Calculated properties

Mn2FePtZn4 [Pmmm, no. 47], ε_[100] = +2%, uniaxial / PBE / density of states within about 0.2 eV of the Fermi energy 0.589 states/eV per atom / spin polarization P close to the Fermi level -50.87 % / largest atomic spin magnetic moment 3.125 μB
Al2B2N3Sb [Amm2], at 2 GPa / PBEsol / largest B–ligand distance in the first coordination shell 1.456 Å / relative volume change -2.552 %
Mg2AgCd [Fm-3m, no. 225], ε_[111] = -1%, uniaxial / LDA / density of states within about 0.2 eV of the Fermi energy 0.260 states/eV per atom / average Fermi velocity 12.97 10⁵ m/s / strain energy per atom 0.896 meV/atom / uniaxial stress (tension positive) -1.586 GPa
Ga3AlP4 [P3m1], -1% uniaxial strain along [0001] / GW (G0W0 from PBEsol) / computed lowest direct band-gap energy E_dir 2.216 eV
MnFe2Co [P2/m, no. 10], under biaxial strain of +1% in the (001) plane / PBE / largest Fe–ligand distance in the first coordination shell 2.484 Å / lattice strain Δd/d0 of the (001) planes -0.765 %
Ag3SbO3 [R3c, no. 161] / MACE-MPA-0 (machine-learned potential) / lowest optical-branch frequency at the BZ center (negative for an imaginary mode) 37.16 cm-1
barium carbonate [C2/m, no. 12] / MACE-MPA-0 (machine-learned potential) / energy difference ΔE with respect to the P63/mmc phase -78.12 meV/atom
Al8P7N [R3m] / GFN1-xTB (tight binding) / average volume per atom 20 A^3/atom
Pb3SO6 [P21/m] / LDA (remark: doubtful: it includes the strain energy of another functional's geometry) / E_form -1.6 eV per atom [measured: formation enthalpy -334.4 kcal/mol (298 K)]
HfTi6C2N5 [R3m, no. 160], under biaxial strain of -3.6% in the (0001) plane / PBEsol / lattice parameter a 2.918 Å / c 53.10 Å / ρ_calc 7.121 g/cm³ / ⟨dNN⟩ 2.091 Å / shortest Hf–neighbor distance in the first coordination shell 2.181 Å / largest Hf–ligand distance in the first coordination shell 2.191 Å
GeC2O6 [C222, no. 21] / WC / electron band mass 0.79 m_e
FeCoNi [Amm2, no. 38], under biaxial strain of -3% in the (001) plane / MACE-MPA-0 (machine-learned potential) / average volume per atom 11 A^3/atom
Sr2HfNbO6 [P4/mmm, no. 123], pressurized to 9 GPa / r²SCAN / lattice parameter a 4.015 Å / c 8.044 Å / ρ_calc 6.947 g/cm³ / ⟨dNN⟩ 2.166 Å
BaPbHf2O6 [Pmm2, no. 25], uniaxially strained by +2.4% along [001], zero transverse strain / SCAN / strain energy per atom 5.546 meV/atom / uniaxial stress (tension positive) 5.008 GPa
Ca4ZnO5 [I4/m, no. 87] / revPBE / computed bandgap 3.1 eV
LiCo2S4 [Fd-3m, no. 227] / LDA (remark: doubtful) / density of states within about 0.4 eV of the Fermi energy 0.542 states/eV per atom